First-principles data

With r²SCAN, we obtain for SrMnCoP2 (I-4m2) (remark: without LO-TO splitting) a highest Γ-point phonon frequency of 432 cm-1.
Calculations on Cd₃Se₂Te (Imm2, no. 44) with HSE yield a calculated bandgap energy of 1.33 eV.